a-Si₃N₄ surface bearing 4.3 NH₂ groups and 4.3 NH groups per nm², (cyclopentadienyl)tris(dimethylamido)hafnium adsorbed on a full inhibitor layer of methanesulfonic acid (bound by MeSO3H + NH2* → CH3SO3* + NH3; 3.4 per nm²), lateral cell area: 1.16 nm² by transition-state theory on r2SCAN+rVV10 (remark: not checked against measurements; one patch of a glass that a learned potential made; the slab has a lower form; with estimated vibrations) => Arrhenius activation energy of molecular desorption (250 °C) 0.69 eV, log10 of the prefactor of molecular desorption in s⁻¹ (250 °C) 19.1, log10 of the rate constant of molecular desorption in s⁻¹ (150 °C) 10.8, log10 of the rate constant of molecular desorption in s⁻¹ (250 °C) 12.4